a bilayer of WSiGeN4 (N-Si-N-W-N-Ge-N from the bottom) on MoSi2N4 in AbBcBbA CaAbAaC stacking, sites lettered from the bottom, anions in capitals, strained to a common lattice; optB86b-vdW (remark: not checked against measurements); energy relative to AbBcBbA BcCaCcB stacking -0.03 meV per unit cell; interlayer spacing between the facing atomic planes 2.985 Å; electrostatic potential step (vacuum above minus below) -696.8 mV; interlayer shear mode of rigid layers 16.4 cm-1; interlayer breathing mode of rigid layers 29.6 cm-1
bilayer of MoSiGeN4 (N-Si-N-Mo-N-Ge-N from the bottom) on MoSi2N4 in AbBcBbA AbBcBbA stacking, bottom-up stacking notation, uppercase anions, strained into a commensurate 1×1 cell; r2SCAN+rVV10 (remark: not checked against measurements); energy relative to AbBcBbA BcCaCcB stacking 66.75 meV per unit cell; interlayer spacing between the facing atomic planes 3.500 Å; electrostatic potential step (vacuum above minus below) -580.4 mV
a bilayer of WSiGeN4 (N-Ge-N-W-N-Si-N from the bottom) on WSiGeN4 (N-Si-N-W-N-Ge-N from the bottom) midway between AbBcBbA BcCaCcB and AbBcBbA CaAbAaC stacking, sites lettered from the bottom, anions in capitals; r2SCAN+rVV10 (remark: not checked against measurements); energy relative to AbBcBbA BcCaCcB stacking 15.49 meV per unit cell; interlayer spacing between the facing atomic planes 2.943 Å
midway stacking between AbBcBbA BcCaCcB and AbBcBbA CaAbAaC of a parallel MoSi₂N₄ bilayer, strain: -4% biaxial, stacking order: bottom → top, anions: uppercase; r2SCAN+rVV10 (remark: not checked against measurements); energy relative to AbBcBbA BcCaCcB stacking 9.23 meV per unit cell; interlayer spacing between the facing atomic planes 3.050 Å